## clean Cu(110), ordered monolayer of the phosphonic acid C4H11O3P (R-PO(OH)2 → RPO3H* + ½ H2, R = butyl), 3.19 molecules per nm², 2 per cell
optB88-vdW on rev-vdW-DF2 geometries results
remark: not checked against measurements; a thicker slab binds a little more weakly
reaction energy per molecule (from the uncoated surface and the gas, negative if favourable): -2.34 eV

## pristine Al(100) after an uptake of 9.4 F atoms nm⁻², recoil ejection of AlF from the surface, kick along the outward normal to the group AlF as a whole, which has 4 Al-F bonds to the surface and whose Al lies 2.09 Å below the highest atom, 1.27 nm² cell at 0 K
r2SCAN molecular dynamics results
remark: this method missed its lab check on differences between elements' cohesive energies; may be off, as the trajectory didn't conserve energy well; the threshold for a recoil of one of its atoms alone could be quite different
threshold recoil energy (at which the Al leaves as AlF2): 10.4 eV

## β-Si3N4(0001) with surface densities of 6.0 nm⁻² for NH2 and 6.0 nm⁻² for NH, band of the symmetric N-H stretch of weakly hydrogen-bonded NH2 bonded to Hf and Si (one mode per cell) at the reacting site before the step N-Hf(NH2)(NEtMe)2* + NH3 → N-Hf(NH2)2(NEtMe)* + HNEtMe (earlier: Hf(NEtMe)4 binds at N-H and loses NEtMe as HNEtMe, then NH3 replaces the grafted group's NEtMe with NH2, releasing HNEtMe), 1.5 nm² cell
r2SCAN+rVV10 results
mean length of the stretching bonds: 1.017 Å
Cartesian force constant between the bond's two atoms (along the bond): 40.0 eV/Å²
hydrogen-bond length from H to N: 2.58 Å

## interstitial O near the SiO2/Si(111) interface, 0.7 Å into the Si from interface 1, bonded to 2 Si at charge 0, bonded to 2 Si at charge -2
HSE06 results
remark: one site in one model; one charge is only metastable; its rebonding leaves an atom further out short of a bond; this method missed its lab check
mass-weighted displacement ΔQ between the charge states (-1/-2): 3.4 amu^½ Å

## reaction HfH(cyclo[CCHCHCHCH])(Cp)* → HfH(cyclo[CCHCHCHCH])* + (Cp)* on Hf/N-terminated HfN(100)
rev-vdW-DF2 results
Hf-C distance in the transition state (breaking bond): 3.23 Å
magnitude of the transition state's imaginary frequency (rigid slab): 103 cm-1
net Bader charge on the adsorbate in the transition state: -1.17 e
zero-point correction to the forward barrier: -0.12 eV

## Pt(111) with one fcc-bound O atom per four top-layer Pt atoms (2×2 periodicity), C atom (in C8H10O2Ru; bonded to 2 H, C and Ru; one of 2 alike) of the adsorbed product of the step Ru(dmbd)(CO)3 → Ru(dmbd)(CO)2* + CO* (dmbd = 2,3-dimethylbutadiene), coverage 0.94 per nm²
PBEsol ΔSCF on r2SCAN+rVV10 geometries results
remark: its lab check passed, but had no case like this; the program warned about the relaxation's electronic state; the product may have lower forms
core-level C 1s binding energy (from the Fermi level, calibrated to one measured line): 283.87 eV

## amorphous In-Zn oxide (In:Zn = 1:1), O atom (bonded to 1 In and 3 Zn at 1.93 to 2.15 Å), defect-free, quenched sample 6
LAK on r2SCAN geometries results
remark: such values missed their lab check; a learned potential made the glass
quadrupole coupling C_Q of ¹⁷O: 1.62 MHz

## HfZrO4 in Pc, Mg on Hf's site next to a vacancy of O, on the O site with 2 Hf + 1 Zr neighbours at a mean 2.11 Å, net spin 0 μB at charge 0 and 1 μB at charge -1
HSE06 results
mass-weighted displacement ΔQ between the charge states (0/-1): 2.91 amu^½ Å
largest displacement of an atom between the charge states (0/-1): 0.23 Å